Computed values

monoclinic Na2 S4 Si1 Zn1 (Pc) / HSE06 hybrid DFT / calculated minimum vertical band gap 4.552 eV